Simulation summary

r2SCAN+rVV10 predicts that Rb₂PbCl₂F₄ (No. 139) has a me* of 0.96 m_e.